{"formula": "Ag6ZnIn", "sg": "P4/mmm, No. 123", "xc": "DFT-PBEsol", "density of states within about 0.4 eV of the Fermi level [states/eV per atom]": 0.301}